DFT results

According to PBEsol, CaHF [P4/nmm] has a formation enthalpy of -2.27 eV per atom.
According to PBEsol+SOC, rhombohedral Al3NiSc2 [R-3m] has a density of states within about 0.2 eV of the Fermi energy of 0.781 states/eV per atom.